PBEsol (partly with r2SCAN force constants) + T-matrix and Boltzmann transport gives a gold substitutional on silicon (Au_Si) in 4H-SiC in P6_3mc (4H polytype, hexagonal (h) Si site, charge -1, 2 unpaired electrons, no free-carrier scattering, averaged over directions) (remark: the same calculation in r2SCAN missed its lab check on dopants that give free carriers; the defect's scattering is probably a little low; leaves out scattering by the defect's spin or reorientation; from a small supercell, whose images affect the defect strongly; rough, as its distortion may be an artifact of one k-point; the force constants are rough; sensitive to a small gap between the defect's levels) a lattice thermal conductivity at 300 K (1e17 defects/cm³) of 418 W/(m K), a lattice thermal conductivity at 300 K (1e18 defects/cm³) of 380 W/(m K), a lattice thermal conductivity at 300 K (1e19 defects/cm³) of 257 W/(m K) and a lattice thermal conductivity at 300 K (1e20 defects/cm³) of 95.5 W/(m K).

harmonic transition-state theory on r2SCAN+rVV10//rev-vdW-DF2 predicts that the reaction Ru(tmm)(CO)3* → Ru(tmm)(CO)2* + CO* on Ru(0001) precovered with 3.1 tmm per nm² (1.59 nm² cell, tmm: trimethylenemethane) (remark: the same calculation in rev-vdW-DF2 missed its lab check on clean surfaces' barriers; getting through the layer probably has a higher barrier; may be too fast, as any rise to the separated fragments isn't counted) has a log10 of the forward rate constant in s⁻¹ (200 °C) of 4.9, a log10 of the forward rate constant in s⁻¹ (300 °C) of 5.7, a log10 of the forward rate constant in s⁻¹ (400 °C) of 6.3 and a log10 of the reaction probability per collision from the gas (300 °C, if the layer doesn't block it) of -6.7.

r2SCAN+rVV10 predicts that Si-doped tetragonal ZrO2 (P42/nmc) with 6.25% of the cation sites substituted (clamped to the polar phase's (111) plane at 0% biaxial strain, in its own lowest orientation, one quasi-random Zr30Si2O64 cell) (remark: not checked against measurements) has a computed band gap (counting any defect levels) of 4.60 eV.

optB88-vdW//rev-vdW-DF2 predicts that formation of cyclo[C(CHCH2)CHCHCHCH]* and H* from cyclo[C(CHCH3)CHCHCHCH]* on the Ir(211) facet (remark: not checked against measurements) has a reaction energy (each species adsorbed separately) of -0.46 eV.

DFT (r2SCAN) gives Sn solute at the Cu(111)∥bcc-Ta(110) CSL interface (one solute atom per 0.78 nm², matched at 14:10 surface cells, rotated by 10.2°, Ta strained by 3.1% and -2.7%) (remark: this method missed its lab check; an idealized interface, with no sites tried inside the Ta; the conductor would break within itself first) a Rice-Wang change in the work of separation per solute atom (negative if embrittling) (solute on the Cu fracture surface) of -1.00 eV and a change in the work of separation per area (solute on the Cu fracture surface) of -0.21 J/m².

PBEsol ΔSCF on r2SCAN+rVV10 geometries gives an F atom (in F3Si; bonded to Si; one of 3 alike) of reacted SiF4 (split into CH3F3Si (with CH3 from the slab, with no bond to the surface) and F (on Si)) on α-cristobalite SiO2(101) with 2.4 OSiMe3 and 2.4 OH per nm² (coverage 0.61 per nm²) (remark: not checked against measurements; one of several forms of this termination; other products may be lower) a core-level F 1s binding-energy shift (relative to F bonded to Si in gaseous SiF4) of -2.33 eV.

harmonic transition-state theory on optB88-vdW//rev-vdW-DF2 gives the reaction Mo(cyclo[CCHCHCHCHCH])(C6H6)* → Mo(C6H6)* + cyclo[CCHCHCHCHCH]* on Mo(111) (remark: the same calculation in rev-vdW-DF2 missed its lab check on barriers) a log10 of the forward rate constant in s⁻¹ (200 °C) of 9.5, a log10 of the forward rate constant in s⁻¹ (300 °C) of 10.0, a log10 of the forward rate constant in s⁻¹ (400 °C) of 10.4 and a log10 of the backward rate constant in s⁻¹ (300 °C, per site at unit coverages) of 8.4.

HSE06 ΔSCF on r2SCAN+rVV10 geometries gives an O atom (in CO2; bonded to C) of reacted CO2 (inserted into a surface Si-Si bond) on Si(100)-(2×1) with the dangling bond of every dimer atom saturated by one H (coverage 0.85 per nm²) (remark: not checked against measurements; other products may be lower; less sure, as electrons probably drifted into a level that the hole pulls down) a core-level O 1s binding-energy shift (relative to O bonded to C in gaseous CO2) of -5.76 eV.